Q: What does DFT-LDA give for TiZrO4 (Pc) (remark: doubtful)?
A: The CBM effective mass is 1.76 m₀.

Task: estimate the r2SCAN meta-GGA result for LaScAl2O6 (I-42m).
Answer: CBM effective mass 1.28 m₀

Task: estimate the GLLB-SC result for kalsilite (AlKSiO4) (P6_3).
Answer: CBM effective mass 0.54 m₀

Q: What does rev-vdW-DF2 give for Ge2SSe (P21/c)?
A: The CBM effective mass is 0.26 m₀.

Q: What does DFT (PBEsol) give for ZnMgO2 (C2/m) (-1.2% uniaxial deformation along [100])?
A: The CBM effective mass is 0.28 m₀.

Q: What does DFT (PBE) give for GeSi4C5 (R3m) (+3% biaxial strain in (0001), no Poisson relaxation)?
A: The CBM effective mass is 0.33 m₀.

Task: estimate the GFN1-xTB (tight binding) result for MoW3Se8 (Pmm2) (ε_biax = +3% in the (010) plane).
Answer: CBM effective mass 0.85 m₀

Q: What does SCAN give for AlScN2 (Cm)?
A: The CBM effective mass is 1.07 m₀.

Q: What does PBE+D3(BJ) give for Sr3P4 (Fdd2)?
A: The CBM effective mass is 0.76 m₀.

Q: What does DFT (PBEsol) give for ZnPbSSe (P3m1) (keeping the PbCdSSe lattice) (remark: doubtful)?
A: The CBM effective mass is 0.27 m₀.

Q: What does DFT (PBEsol) give for W2Ba3O9 (R-3c) (shear strain of +2.25% between the [1-100] and [0001] directions) (remark: doubtful)?
A: The CBM effective mass is 2.54 m₀.

Q: What does PBE+D3(BJ) give for GaIn3TeSe3 (Pm) (ε_biax = -0.75% in the (001) plane) (remark: doubtful: the gap is so narrow that the bands may be inverted)?
A: The CBM effective mass is 0.06 m₀.

Task: estimate the DFT (PBE) result for PbSiS4 (I-4).
Answer: CBM effective mass 0.60 m₀

Task: estimate the DFT (PBE) result for Ca2Mg4AsBi3 (Cm) (+1.2% uniaxial strain along [001]).
Answer: CBM effective mass 0.05 m₀

Q: What does rSCAN give for Ga3AlP4 (Amm2) (remark: doubtful)?
A: The CBM effective mass is 0.46 m₀.

Task: estimate the rev-vdW-DF2 result for Bi2FeAlO6 (Pmm2) (+2% biaxial strain in the (001) plane, other dimensions held) (remark: not the ground state; doubtful).
Answer: CBM effective mass 2.50 m₀

Task: estimate the DFT (PBE) result for Ga2InLuO6 (R3).
Answer: CBM effective mass 0.25 m₀

Task: estimate the DFT (PBE) result for Al2LuScO6 (P4/mmm).
Answer: CBM effective mass 0.70 m₀

Task: estimate the DFT (PBEsol) result for W3MoTe8 (P-6m2) (+1.2% uniaxial strain along [11-20]) (remark: doubtful).
Answer: CBM effective mass 0.47 m₀

Q: What does DFT (PBE) give for BiLi2AsF12 (P-1)?
A: The CBM effective mass is 2.02 m₀.

Task: estimate the r2SCAN meta-GGA result for TiSiO4 (P-6m2) (+3% uniaxial strain along [1-100]) (remark: doubtful).
Answer: CBM effective mass 7.72 m₀

Task: estimate the DFT (PBEsol) result for Zn3Mg2O5 (R3m).
Answer: CBM effective mass 0.22 m₀

Task: estimate the SCAN result for HfAl2SrO6 (R32).
Answer: CBM effective mass 0.69 m₀

Task: estimate the r2SCAN+D3(BJ) result for Sn4SSe7 (Pm) (remark: doubtful).
Answer: CBM effective mass 0.34 m₀